DFT results

[GGA-PBEsol] monoclinic InGaO3(100) in C2/m, 6.4 Å film: theoretical smallest direct gap = 2.036 eV; vs lab value: bulk InGaO3 (β-Ga2O3 type, C2/m): band gap 3.3 eV (approximate)